First-principles data

We ran DFT-r2SCAN on Cs$_4$Cd$_2$Se$_3$S (space group #8) and found that its highest Gamma-point phonon wavenumber of the calculated cell is 245.0 cm-1 and its formation energy referenced to the Ibam phases of Cs$_2$CdS$_2$ and Cs$_2$CdSe$_2$ is 1.555 meV atom⁻¹.
When MgZn7Ge4 (space group P-43m) is calculated with PET-OMAD-S (machine-learned potential), the highest Gamma-point phonon wavenumber of the calculated cell is 267.9 cm-1.
When Ba$_6$Se$_3$Te$_2$S (space group #12) is calculated with DFT-HSE06, the highest Gamma-point phonon wavenumber of the calculated cell is 178.6 cm-1 and the formation energy referenced to the P4/mmm phases of Ba$_2$SeTe and Ba$_2$SeS is 1.316 meV atom⁻¹.
We ran DFT-HSE06 on Sn$_4$AsI$_3$Br$_2$ (space group #12) and found that its highest Gamma-point phonon wavenumber of the calculated cell is 162.3 cm-1 and its formation energy referenced to the C2/m phases of Sn$_4$AsI$_5$ and Sn$_4$AsBr$_5$ is 0.417 meV atom⁻¹.